DFT results

formula  case  theory  remark  r(Ga-N), bond formed, in the product geometry [Å]  r(Ga-H), bond formed, in the product geometry [Å]
GaN(0001) with H background coverage around the reaction site  reaction GaCH3(g) + NH2* → NH(GaH(CH3))* (insertion in a surface bond) at a surface Ga atom, three-quarters of the surface atoms H-terminated, an adjacent Ga among them, A = 1.05 nm² per cell  r2SCAN+rVV10  the surface rearranged as it relaxed  1.82  1.85